{"compound": "InCl3 on p(2×2)-O/Ru(0001), 0.25 ML O in hcp hollows", "system": "non-dissociative adsorption, θ = 0.99 nm⁻²", "method": "rev-vdW-DF2", "remark": "partly dissociated, with a bond stretched by over 18%; at best metastable, as a reacted form is lower in r2SCAN+rVV10", "shortest bond from adsorbate In to surface Ru [Å]": 2.72}